Computed values

Au4Ba3Sn2Sr (C2, no. 5) | DFT-r2SCAN | mean distance from Ba to its 15 nearest neighbours 3.724 Å | mean distance from Sr to its 15 nearest neighbours 3.697 Å